Simulation summary

Calculations on C_Si near the SiO2/4H-SiC polar-face interfaces (model 3) (4.1 Å into amorphous SiO2 from interface 1 (Si face, (0001), of 4H-SiC), site bonded to 4 O) with DFT-HSE06 (remark: one site in one model; one charge is only metastable; includes a wider rearrangement of the stack; this method missed its lab check) yield a thermodynamic charge-state transition energy (+1/0) measured from the valence band top of 4H-SiC of -1.21 eV, a thermodynamic charge-transition level ε(+1/0) below the conduction-band minimum of 4H-SiC of 4.34 eV, a (+1/0) charge transition level above the VBM of amorphous SiO2 of 1.43 eV and a CTL (+1/0) depth below the a-SiO2 CBM of 6.04 eV.